We ran G0W0@r²SCAN on F2Ti (No. 194) and found that its calculated direct bandgap E_g,dir (G0W0 with SOC) is 2.19 eV and its calculated E_g,dir − E_g (G0W0+SOC) is 0.05 eV.

When Ba2O5Sc2 (No. 55) is calculated with r2SCAN, the shear modulus is 54 GPa and the Young's modulus is 138 GPa.

When NiPbTi (No. 115) is calculated with PBEsol, the formation energy per atom is -0.23 eV per atom.

We ran r2SCAN on Fe3Sb (No. 59) (remark: the magnetic order is undecided) and found that its largest atomic magnetic moment is 2.89 μ_B, its saturation magnetic polarisation J_s is 1.32 T, its Fermi-level spin polarization magnitude is 24 % and its magnetic energy difference ΔE = E_other − E_FM (lowest-energy other order) is 2 meV per magnetic atom.

When ZrSn2O6 (C2/m) (temperature: 300) is calculated with r2SCAN, the κ_L,c(300 K) from DFT (r2SCAN) + phonon BTE is 12.50 W/m-K.

We ran r2SCAN on Co2Si (Pnma) and found that its bulk modulus B_0 is 237 GPa.

When the (10-10) surface plane of N3Sc4Zn (No. 194) is calculated with r2SCAN, the work function Φ is 2.89 eV.

When the (100) surface plane of LaOSe (No. 14) is calculated with r2SCAN (remark: may be polar), the surface energy σ is 1.46 J/m2.

When ScNbO4 (I41) (wavelength: 193) is calculated with HSE06, the refractive index n at 193 nm from the HSE06 band structure is 2.47 and the HSE06 birefringence at 193 nm is 0.192.

We ran Boltzmann equation in PET-OMat, on a structure that the potential relaxed and DFT didn't on As2Fe2O9Rh2 (No. 55) (temperature: 300) and found that its κ_C/(κ_P + κ_C) at 300 K (phonon BTE, ML potential) is 7.00 %, its MLIP-BTE ratio of four-phonon to total scattering for heat-conducting modes at T = 300 K is 9.0 %, its mean free path above which phonons carry half of the heat at 300 K (Boltzmann transport, machine-learned potential) is 43.4 nm, its phonon thermal conductivity along a at 300 K from the BTE with MLIP force constants is 5.07 W/m-K, its κ_ph,b (300 K, MLIP + BTE) is 5.60 W/m-K and its c-axis κ_lat at 300 K from Boltzmann transport with a machine-learned force field is 8.01 W/m-K.

We ran r²SCAN+rVV10 on B12Ge2Mg (No. 12) and found that its formation energy per atom is -0.09 eV per atom.

When ZnSc5N6 (R3m) is calculated with r2SCAN (remark: the magnetic order is undecided), the magnetic moment per atom is 0.06 μ_B/atom.